Simulation summary

intermediate species in the vapor-phase ligand exchange of MoOCl₃ with Zn(C₂H₅)₂ producing MoO(C₂H₅)Cl₂ and Zn(C₂H₅)Cl, doublet, with both the old and the new bonds, off the path by ωB97M-V//ωB97X-D3(BJ) (remark: not checked against measurements) => enthalpy at 298 K relative to the separated reactants -68.1 kJ/mol
Al₀.₂₅Ga₀.₇₅N/GaN(0001) with the Al₀.₂₅Ga₀.₇₅N coherently strained to the substrate, Ga atom (bonded to 3 N at 1.87 Å; 2.4 Å from the defect's centre; 1.7 Å into the Al0.25Ga0.75N from the interface at the Ga face (0001) of GaN) at an N vacancy (charge +3; 1.0 Å into the Al0.25Ga0.75N from the interface at the Ga face (0001) of GaN) in a stack by HSE06 ΔSCF (remark: atoms' shifts narrowly missed their lab check; one small model of the interface; the alloy is an ordered stand-in) => core-level Ga 2p binding-energy shift (relative to the same atom without the defect) 1.97 eV